Al7BN8 [P3m1] / r2SCAN+rVV10 (remark: doubtful: it includes the strain energy of another functional's geometry) / E_mix (ref. AlN and BN, both P63mc): 112.6 meV atom⁻¹
Al6C3SeS2, (10-10)-oriented film, film thickness ca. 10 Å, Miller–Bravais indices {11-20} in the hexagonal parent, Ga substitution at the outermost Al positions / PBE / computed E_g^dir: 1.488 eV
SnPS3, Ga(Sn) defect in a sheet, 1 of 6 replaced / PBE / net spin magnetisation per cell: 1 μ_B / maximum site-projected spin moment: 0.289 μ_B
hafnium germanate (HfGeO4) [F222] / PBE / unit cell dimension a: 5.446 Å / b-axis length: 5.448 Å / unit-cell parameter c: 10.20 Å / ρ: 6.913 g/cm³ / average nearest-neighbour interatomic distance: 1.950 Å / mean interatomic distance between germanium and its 6 nearest neighbouring atoms: 1.948 Å